First-principles data

Q: What does harmonic transition-state theory on r²SCAN+rVV10//rev-vdW-DF2 give for the reaction chd* → cyclo[CH2CHCHCHCHCH]* + H* on Rh(111) precovered with 1.9 (MeCp) per nm² (1.57 nm² cell, chd: 1,3-cyclohexadiene) (remark: the same calculation in rev-vdW-DF2 missed its lab check on clean surfaces' barriers; the saddle is mainly another motion than the bond's breaking; the slab's lower magnetic state isn't used; may be too fast, as any rise to the separated fragments isn't counted)?
A: The log10 of the forward rate constant in s⁻¹ at 200 °C is 9.3, the log10 of the forward rate constant in s⁻¹ at 300 °C is 9.9 and the log10 of the forward rate constant in s⁻¹ at 400 °C is 10.4.

Task: estimate the r²SCAN with semicore states result for an O atom (bonded to 2 Ga and 1 Zn at 1.86 to 1.97 Å) in amorphous Ga-Zn oxide (Ga:Zn = 2:1) (defect-free, quenched sample 3) (remark: such values missed their lab check; a learned potential made the glass).
Answer: ¹⁷O NMR quadrupolar coupling parameter C_Q -4.75 MHz

Q: What does DD-PBE0 on HSE06 geometries give for Sc on Mg's site next to interstitial H in MgO (Fm-3m) (charge +1, spin 1/2, about C3v symmetry, nucleus: Mg with 6 O at 2.08 to 2.11 Å, 3.38 Å from the atom with the most spin, mean of 3 alike) (remark: this charge is never the stable one; the isotropic part lacks core polarization)?
A: The ²⁵Mg Fermi contact term a_iso is -0.51 MHz and the ²⁵Mg axial hyperfine parameter b (A∥ = a + 2b) is -0.20 MHz.

Q: What does DD-PBE0 give for an O vacancy in amorphous In2O3 (in cells of 150 atoms) (remark: a learned potential made the glass; leaves out levels buried in the valence band; some of its traps are shallow in r2SCAN, and may ionise in a larger cell)?
A: The inter-site standard deviation of the occupied defect-state Kohn-Sham eigenvalue, charge 0 is 0.35 eV.

Q: What does HSE06 give for a substitutional chlorine impurity (Cl_O) in amorphous In-Ga-Zn-O of composition In:Ga:Zn = 5:1:6 (mean across sites) (remark: a learned potential made the glass; not checked against measurements; some of the neutral vacancies are shallow in r2SCAN, and may ionise in a larger cell)?
A: The Fermi level, counted upwards from the conduction band minimum, at which the ion takes two electrons and parts into a neutral O vacancy and a distant ion (charge +1) is 0.62 eV.

Task: estimate the TASK result for a near-interface O vacancy at the nitrided SiO2/Si(001) interface (site in the amorphous SiO2 film, 4.0 Å off interface 1, CN = 2 (Si)) (remark: one site in one model; one charge is only metastable; the same calculation in HSE06 missed its lab check).
Answer: ε(+2/+1) − E_VBM, Si -0.40 eV, ε(+2/0) − E_VBM, Si -1.17 eV and ε(+1/0) − E_VBM, Si -1.94 eV

Q: What does r²SCAN with HSE06 band edges give for I on Ge's site in diamond-cubic Ge (Fd-3m) (in the growth that favours it most, with chemical potentials relative to the elements of -1.06 eV for I and 0 eV for Ge) (remark: an unsure finite-size correction; not converged with the cell's size; the defect may not keep this charge in a larger cell; not checked against measurements)?
A: The formation energy (charge -2, Fermi level at VBM) is 6.54 eV.

Q: What does r²SCAN give for cadmium telluride (F-43m) (under [110] uniaxial compressive stress)?
A: The lowest elastic wave modulus when strained 8% in compression is 2.8 GPa and the lowest elastic wave modulus when strained 10% in compression is 1.1 GPa.

Q: What does r²SCAN+rVV10 give for a gain peak (mostly the rock of CH3 bonded to N) in the infrared difference spectrum (after less before, reacting groups only, field normal to the surface, 20 cm-1 line width) of the step O-HfCl3* + Me2NNH2 → O-HfCl2(NHNMe2)* + HCl (earlier: HfCl4 binds at O-H and loses Cl as HCl) on Q³ α-cristobalite SiO2(101) surface (4.9 SiOH nm⁻²) (cell covering 1.6 square nanometres) (remark: not checked against measurements; the product may have lower forms)?
A: The IR intensity increase ΔI per cell, as one line of the same peak height is 2.0 km/mol.

Q: What does r²SCAN give for Ni-substituted Ru site at the metastable RuAl(110)–O-terminal α-quartz SiO2(0001) coincidence-lattice interface (areal solute density 1/1.26 nm⁻², commensurate 10:6 surface cells, θ = 0°, ε(SiO2) = 1.1%, -1%) (remark: not checked against measurements; an idealized interface, with no sites tried inside the SiO2; the partner has distorted; the clean interface may be only metastable; the host has moments that may be an artifact; the interface was relaxed in a higher electronic state; the solute relaxes over 1 Å off that site)?
A: The E_seg,min (from a substitutional site in bulk RuAl, negative if bound) is -0.79 eV.

Task: estimate the r²SCAN+rVV10 result for SiMe3(NHSiMe3) adsorbed on a free monolayer of WSe2 (molecular adsorption, coverage 0.66 nm⁻²).
Answer: total Bader charge summed over the adsorbate atoms, net of nuclear charge -0.02 e and vacuum energy level shift on adsorption 0.02 eV

Q: What does rev-vdW-DF2//r²SCAN+rVV10 give for the reaction In(CH3)2* + H* → InCH3* + CH4(g) (elimination from an adsorbed fragment; the group's CH3 leaves with the other site's H) at two bonded surface atoms (Al-H and N-In(CH3)2) on (10-10) surface of AlN, otherwise clean (calculated in a cell of 1.23 square nanometers) (remark: not checked against measurements; other bonds change too; the surface rearranged as it relaxed)?
A: The reaction energy to the separated products is -0.63 eV, the surface reaction energy before desorption of the gaseous product is -0.94 eV and the desorption energy of the gaseous byproduct is 0.31 eV.

Q: What does r²SCAN+rVV10//rev-vdW-DF2 give for the elementary step CH3CH2CH2CH* → CH3CH2CH2C* + H* on the Al/Cu-terminated θ-CuAl2(101) surface (remark: the same calculation in rev-vdW-DF2 missed its lab check)?
A: The activation energy (E_a) relative to the adsorbed reactant state is 1.08 eV.

Q: What does r²SCAN with HSE06 band edges give for Ag in an interstitial position in ferroelectric lithium niobate (R3c) (remark: a further charge may be stable; a lower state may be missing)?
A: The lowest stable net charge is 0.00 e.

Q: What does r²SCAN give for a metal with a share of the trapped electrons at an O vacancy holding one H (charge -1; with two electrons trapped on metals) in amorphous indium-zinc oxide (1:5 In:Zn) (remark: such values missed their lab check; a learned potential made the glass; most sites may ionize in a larger cell; some sites include a lasting rearrangement of the glass; most sites are probably less stable than at charge +1)?
A: The mean abs(C_Q) of ⁶⁷Zn for 22 sites with Zn as that atom is 23.4 MHz, the ⁶⁷Zn NMR quadrupolar coupling magnitude abs(C_Q), lowest of 22 Zn sites is 10.5 MHz, the highest absolute value of C_Q(⁶⁷Zn) across 22 Zn-occupied sites is 44.4 MHz, the site-to-site variation in the absolute ⁶⁷Zn quadrupole coupling constant C_Q (1σ, 22 zinc sites) is 10.9 MHz, the average of abs(C_Q) for zinc-67 over the 4 sites where it is bound to 2 O is 40.2 MHz and the mean magnitude of the nuclear quadrupole coupling constant C_Q of ⁶⁷Zn over the 4 sites bonded to 2 O and 1 H is 26.7 MHz.

Q: What does r²SCAN+rVV10 give for bare m-HfO2(001) with adsorbed NO (molecular adsorption, coverage 0.95 nm⁻²) (remark: the surface is metastable, as it has a lower form; a bond of the surface opens)?
A: The shortest N_ads–Hf_surf bond distance is 2.25 Å, the shortest O_ads–Hf_surf bond distance is 2.15 Å, the shortest N_ads–O_surf bond distance is 1.30 Å and the largest N-O bond length change upon adsorption is 0.251 Å.

Q: What does r²SCAN+rVV10 give for the reaction O-H* + Mn(iPr-amd)2 → O-Mn(iPr-amd)* + HiPr-amd (first ligand exchange; iPr-amd = N,N'-diisopropylacetamidinato) on α-phase Al2O3(0001) surface after hydroxylation, with an areal density of bridging OH of 15.3 nm⁻² (cell cross-section 1.37 nm² parallel to the surface) (remark: a bond of the adsorbed molecule has already changed)?
A: The change in zero-point energy on adsorption, before reaction is -0.04 eV.

Q: What does CCSD(T)//ωB97X-D3(BJ) give for the gas-phase dissociative electron attachment e⁻ + ZnMe(OAc) → ZnMe⁻ + OAc (remark: not checked against measurements)?
A: The 0 K thermochemical limit for the reaction is 3.94 eV.

Task: estimate the r²SCAN on HSE06 geometries result for a Ge-on-P substitution in zinc-blende gallium phosphide (F-43m) (charge 0, spin 1/2, about C1 symmetry, nucleus: P with 4 Ga at 2.35 to 2.37 Å, 3.91 Å from the atom with the most spin) (remark: sensitive to the k-mesh; the isotropic part lacks core polarization).
Answer: isotropic ³¹P hyperfine coupling constant 31.7 MHz and ³¹P anisotropic hyperfine coupling constant b (A∥ = a + 2b) 18.6 MHz

Q: What does r²SCAN+rVV10 on rescaled PBEsol geometries give for a (20-21)-oriented cobalt surface (P6_3/mmc) (unreconstructed stepped surface, (10-11) terraces with closely spaced top two planes, edge termination second lowest in PBEsol energy, with 6-fold coordinated Co as its least coordinated atom) (remark: not checked against measurements)?
A: The work function φ is 4.45 eV.
Measurements on Co (phase not stated) find a work function of 5 eV (clean surface in vacuum).

Q: What does r²SCAN molecular dynamics give for one impact of a neutral 25 eV He atom on Br-terminated Si(100)-(2×1) (one Br per dimer atom) (normal incidence, aimed 0.1 Å from the highest Si atom, on a line passing 0.77 Å from an Br 2.1 Å above the top and 0.10 Å from an Si at the top, slab at 0 K, depths below the host's highest atom, negative above it) (remark: one trajectory, not a mean)?
A: The projectile's kinetic energy 0.4 fs into the simulation is 24.98 eV, the projectile's kinetic energy 2.2 fs into the simulation is 24.81 eV, the projectile's kinetic energy 4.1 fs into the simulation is 23.39 eV, the projectile's kinetic energy 6.2 fs into the simulation is 16.35 eV, the projectile's kinetic energy 7.7 fs into the simulation is 10.50 eV and the projectile's kinetic energy 8.8 fs into the simulation is 11.84 eV.

Task: estimate the transition-state theory with Eckart tunneling on ωB97M-V//ωB97X-D3(BJ) result for the gas-phase insertion SiH(N(CH3)2)3 + SiF2 → CH3N(CH3)Si(N(CH3)2)(SiHF2)N(CH3)CH3 (remark: this method missed its lab check on rates; may be far slower at low pressure).
Answer: decadic logarithm of the fraction of reactive collisions in the infinite-pressure limit at 100 °C -17.4, decadic logarithm of the fraction of reactive collisions in the infinite-pressure limit at 200 °C -14.9, decadic logarithm of the fraction of reactive collisions in the infinite-pressure limit at 300 °C -13.2 and decadic logarithm of the fraction of reactive collisions in the infinite-pressure limit at 400 °C -12.0

Task: estimate the DD-RSH-CAM result for Re on Al's site in MgAl2O4 spinel (Fd-3m).
Answer: emission FWHM at 300 K for hole capture in charge state 0 0.78 eV

Q: What does r²SCAN+rVV10 give for the reaction GeH4(g) → GeH3* + H* (dissociative adsorption; GeH3 goes to the N atom and H to the Ga atom) at two top atoms that face each other across a trough (bare Ga and bare N) on clean (10-10) surface of GaN (cell cross-section 1.32 nm² parallel to the surface)?
A: The length of the newly formed Ge-N bond in the product is 1.89 Å and the length of the newly formed H-Ga bond in the product is 1.57 Å.

Q: What does r²SCAN give for the V_Ti–I complex in dititanium nitride (P4_2/mnm) (remark: not checked against measurements; the lowest interstitial has a host atom off its site, which may take a high barrier to reach; in the undisturbed crystal it would dissolve less, bind to vacancies more strongly and perhaps move faster; the small cell strains the interstitial, raising its energy)?
A: The base-10 logarithm of the number of vacancies per host atom needed to bind half of the iodine atoms at 100 °C is -74.0, the base-10 logarithm of the number of vacancies per host atom needed to bind half of the iodine atoms at 400 °C is -41.2 and the base-10 logarithm of the number of vacancies per host atom needed to bind half of the iodine atoms at 800 °C is -26.1.

Task: estimate the HSE06 ΔSCF on r²SCAN+rVV10 geometries result for an O atom (in CHO2; bonded to C, and to Zn of the surface; one of 2 alike) of the adsorbed product of the step OH* + HCOOH → O2CH* + H2O on hydroxylated wurtzite ZnO(0001), with 5.6 bridging OH per nm² (coverage 0.92 per nm²) (remark: the slab has an unscreened polarization field; the slab's own field lowers the top's lines by roughly 0.2 eV against the substrate's; the product may have lower forms).
Answer: O 1s BE (vs. E_vac of the adsorbate-free surface, one-point calibration to experiment) 535.58 eV and O 1s core-level shift with respect to the substrate line 2.46 eV

Task: estimate the r²SCAN+rVV10 result for a surface O atom (bonded to N of the adsorbate; 1.1 Å above the adsorbate-free surface's top heavy atom) beside reacted NF3 (split into NO (with O from the slab, with no bond to the surface) and 3 × F (on Ti)) on hydroxylated anatase TiO2(001), with 4.7 terminal OH per nm² (coverage 0.78 per nm²) (remark: the real surface's full reconstruction is left out; other products may be lower).
Answer: length of the O-N bond to the adsorbed species 1.09 Å

Q: What does DD-PBE0 on HSE06 geometries give for a Ta-on-Hf substitution neighboring H in an interstitial position in HZO (Pc) (polar orthorhombic phase, Hf and Zr in alternate (001) planes, charge -1, spin 1/2, about C1 symmetry, nucleus: Ta with 1 H at 1.82 Å and 7 O at 2.01 to 2.75 Å, part of the defect and with the most spin) (remark: transition-metal guests' couplings missed their lab check; much of the isotropic part may be the PAW potential's error; the PAW potential made test molecules' isotropic parts too large; the orbital term is left out, and may be large; the isotropic part lacks core polarization)?
A: The A_iso(¹⁸¹Ta) is -394 MHz.

Task: estimate the ωB97M-V//ωB97X-D3(BJ) result for the gas-phase dissociation NbPhF4⁺ → NbPhF3⁺ + F (remark: not checked against measurements).
Answer: ΔE_diss(0 K) 3.25 eV

Q: What does HSE06 give for a Co-on-B substitution in c-boron nitride (total magnetization (μB): 1 for q = +1, 2 for q = 0) (remark: the carrier changes its orbital on the way; from an extrapolated curve; such barriers missed their lab check, and real ones can be far lower)?
A: The classical h⁺ capture barrier (CCD curve crossing, q_initial = 0) is 0.19 eV.

Task: estimate the harmonic transition-state theory on RPBE//rev-vdW-DF2 result for the decomposition of surface-bound MoO2I2 to surface-bound MoOI2 and O on Mo(110) with 10.7 coadsorbed CO per nm² (1.12 nm² of surface per periodic cell) (remark: the layer rearranges into a higher form than its reference, and a lower one may exist; the saddle has no imaginary mode on a rigid slab; may be too fast, as any rise to the separated fragments isn't counted; the reactant is unbound in this method, so this means little).
Answer: log10 of the forward rate constant in s⁻¹ at 200 °C 4.9, log10 of the forward rate constant in s⁻¹ at 300 °C 6.2 and log10 of the forward rate constant in s⁻¹ at 400 °C 7.1

Task: estimate the r²SCAN on HSE06 geometries result for a Re-on-Ga substitution in monoclinic gallium oxide (charge +2, spin 1, on the Ga site with 6 O at a mean 2.00 Å, about C1 symmetry, nucleus: Ga with 4 O at 1.82 to 1.87 Å, 3.4 Å from the atom with the most spin).
Answer: ⁶⁹Ga quadrupolar coupling constant C_Q 20.2 MHz and Voronoi atomic spin population ρ 0.008 electrons